Computed values

Na4SrPd in Cmcm / DFT-r2SCAN / imaginary part of the interband dielectric function averaged over 800–2500 nm: 15.7 / average 700–1350 nm optical absorption per particle volume for a small spherical nanoparticle in water: 5.2 μm² per μm³ / average 400–700 nm optical absorption per particle volume for a small spherical nanoparticle in water: 84.1 μm² per μm³
cubic MgNi2Al intermetallic in No. 225 / r2SCAN, at 300 K with vibrations / r2SCAN volume at 300 K including vibrational effects: 12.73 Å3/atom
rhombohedral hafnium tantalum carbide (HfTaC2) in No. 166 / G0W0 from r2SCAN / hot-electron lifetime at 2 eV (G0W0): 10.5 fs / single-shot GW inelastic MFP of excited electrons at 2 eV: 8.5 nm / single-shot GW inelastic MFP of excited electrons at 5 eV: 1.9 nm / τ_h at 2 eV (G₀W₀): 17.7 fs / hot-hole inelastic mean free path λ_h at 2 eV from one-shot GW: 13.0 nm
Li3UF6 in P21/m / r2SCAN+U / enthalpy of formation: -3.48 eV/atom
triclinic gallium selenide (GaSe3) in No. 2 / DFT-HSE06 / total magnetic moment per atom: 0.00 μ_B/atom
CuPtO2 in Pmna, temperature: 300 / Boltzmann equation in r2SCAN+U / r2SCAN+U BTE mode-averaged phonon linewidth normalized by frequency at 300 K: 0.58 % / coherence fraction κ_C/κ_L at 300 K (r2SCAN+U, BTE): 0.20 %
Rb2TeS2 in Cmc21, (110) surface / r2SCAN+rVV10 / surface formation energy: 0.32 J/m²
orthorhombic gallium selenide in No. 58 / r2SCAN+rVV10 / enthalpy of formation: -0.57 eV/atom; vs experiment: GaSe (phase not stated): formation enthalpy = -0.7587 eV/atom (298 K)
tetragonal Hf2Ti2Nb7Co intermetallic in No. 123 / DFT-r2SCAN / enthalpy of formation: -0.02 eV/atom
Ta7Mo2Ga3 in P42/mmc, (213) surface / DFT-r2SCAN / workfunction: 4.07 eV
orthorhombic Rb2WSeO6 in No. 62, temperature: 300 / Boltzmann equation in PET-MAD, on a structure that the potential relaxed and DFT didn't / orientationally averaged κ_ph at T = 300 K from the BTE with MLIP force constants: 0.90 W m-1 K-1 / κ_L along the highest-κ_L direction (BTE, MLIP, 300 K): 1.77 W m-1 K-1 / smallest eigenvalue of κ_lat (ML potential, phonon BTE, T = 300 K): 0.46 W m-1 K-1 / ratio of maximum to minimum directional lattice thermal conductivity at 300 K from the Boltzmann transport equation with a machine learning interatomic potential: 3.83 / MLIP-BTE average κ_lat at 300 K with no isotope scattering: 0.90 W m-1 K-1 / phonon ⟨Γ/ω⟩ at 300 K (MLIP, BTE): 6.84 %
orthorhombic Cu2CdSiS4 in No. 26 / DFT-HSE06 / enthalpy of formation: -0.66 eV/atom
tetragonal gold indium tin telluride (AuInSnTe4) in No. 82 / DFT-r2SCAN / atomic volume: 34.6 Å3/atom
triclinic rubidium molybdenum oxide (RbMo2O4) in No. 1 / DFT-r2SCAN / mass per unit volume: 5.73 g/cm3 / formation energy with respect to competing phases: -9 meV/atom / cohesion energy: 5.39 eV/atom
monoclinic DyInI3Br in No. 14 / r2SCAN+rVV10 / rigidity modulus: 6.7 GPa / Young modulus: 17.1 GPa
tetragonal HfZr2Pd intermetallic in No. 99 / DFT-r2SCAN / atomic volume: 20.5 Å3/atom